According to r2SCAN meta-GGA, the (211) surface of MgHgSi (space group F-43m) has a surface energy of 0.66 J m⁻².